monoclinic BiSbTe3 (space group P2/m), Ru_Bi, an ordered alloy
functional: r2SCAN+rVV10
QTAIM charge of the Ru atom with the defect in the -1 charge state: 0.08 e